DFT results

We ran binary-encounter-Bethe (BEB) theory on Hartree-Fock orbitals with an ωB97M-V threshold on gaseous WH2 (name: tungsten dihydride) (remark: not checked against measurements; Hartree-Fock's electronic state may differ from DFT's) and found that its total cross section for ionization by electron impact at 70 eV is 7.02 Å², its total cross section for ionization by electron impact at 100 eV is 6.57 Å², its total cross section for ionization by electron impact at 200 eV is 5.00 Å², its total cross section for ionization by electron impact at 500 eV is 2.87 Å² and its total cross section for ionization by electron impact at 1000 eV is 1.72 Å².

When the reaction MoOCl4 → MoOCl3* + Cl* at a full inhibitor layer of aniline (bound by aniline → C6H6N* + ½ H2; 2.0 per nm²), less one molecule per cell, on clean (110) surface of tungsten (in-plane cell area 1.48 nm², pressure of the gas 10 Pa) is calculated with transition-state theory on rev-vdW-DF2//r²SCAN+rVV10 (remark: not checked against measurements; with estimated vibrations), the log k (base 10, k in s⁻¹) for the surface reaction from the adsorbed state at 400 °C is 11.7.

We ran r2SCAN meta-GGA on the (112) antiphase boundary in RuTi (space group Pm-3m) (displacement vector 1/2[11-1]) (remark: rough) and found that its expansion normal to the fault plane is 0.13 Å.

When V_Rh in rhodium aluminide (space group Pm-3m) is calculated with r²SCAN + transition-state theory with r²SCAN vibrations (remark: this method missed its lab check on diffusion in compounds), the log₁₀ of the defect's own diffusivity (cm²/s, not multiplied by defect concentration) at 300 °C is -31.6.

When TS1 (aqueous Ga–As cleavage by OH⁻, GaCl2(H2O)-AsH2 cluster model of GaAs) (3 further explicit waters, etchant at 1 mol/L, hydrolysis; at this point: Ga-As breaks) is calculated with ωB97M-V/SMD//B3LYP-D4, the Wiberg bond index (WBI) for the Ga-As bond to the departing group is 0.16, the IAO charge on the central Ga atom is 0.99 e and the IAO charge q(As) of the leaving atom is -0.68 e.

We ran r²SCAN ΔSCF on r²SCAN+rVV10 geometries on a C atom (bonded to 3 H and Ga, and to Ru of the surface; one of 3 alike) of intact adsorbed GaMe3 on pristine ruthenium (0001) substrate (coverage = 0.99/nm2) (remark: not checked against measurements; at best metastable, as a reacted form is lower) and found that its C 1s XPS chemical shift vs. gas-phase Ga(CH3)3 (C bonded to 3 H and Ga) after adding the surface's pre-adsorption work function is -1.12 eV, its initial-state part of the C 1s shift (relative to C bonded to 3 H and Ga in gaseous GaMe3, after adding the adsorbate-free surface's work function) is 1.75 eV and its final-state (screening) part of the C 1s shift (relative to C bonded to 3 H and Ga in gaseous GaMe3, after adding the adsorbate-free surface's work function) is -2.87 eV.

When the model's 20 Hf atoms bonded to six O in the amorphous HfO2 in a stack of HfO2 on indium-terminated (001) InP is calculated with PBEsol on HSE06 geometries (remark: atoms' shifts narrowly missed their lab check; one small model of the interface; the frozen core made Hf's shifts 21% too large in test molecules), the average initial-state hafnium 4f core-level binding energy shift with respect to the mean line position within the amorphous HfO2 is -0.13 eV, the initial-state Hf 4f XPS shift (minimum, referenced to the average peak position inside the amorphous HfO2 film) is -0.78 eV and the maximum Hf 4f binding-energy shift in the initial-state approximation, referenced to the mean in the amorphous HfO2 interior is 0.70 eV.

We ran r²SCAN+rVV10 on BCl3/α-cristobalite SiO2(101) with 4.9 Si–CH3 nm⁻² (molecularly adsorbed at 0.61 per nm²) and found that its adsorption-induced deformation energy of the surface is 0.00 eV, its deformation energy of the adsorbate is 0.00 eV, its interaction energy of the strained adsorbate and surface in the distortion/interaction analysis is -0.25 eV, its nonlocal dispersion contribution to the adsorption energy is -0.18 eV, its change in zero-point vibrational energy on adsorption is 0.01 eV and its highest harmonic wavenumber of the adsorbate is 952 cm-1.